DFT results

zinc oxide ZnO, complex of Cu at the Zn position and a vacant Zn site, charge -2, spin 1/2, about Cs symmetry, nucleus: Zn with 4 O at 1.94 to 1.97 Å, 3.29 Å from the atom with the most spin
functional: DFT-HSE06
remark: the isotropic part lacks core polarization
principal component of A(⁶⁷Zn) with the smallest absolute value: -0.82 MHz
principal component of A(⁶⁷Zn) with the second-largest absolute value: -1.35 MHz
⁶⁷Zn principal hyperfine coupling constant (largest in magnitude): -1.44 MHz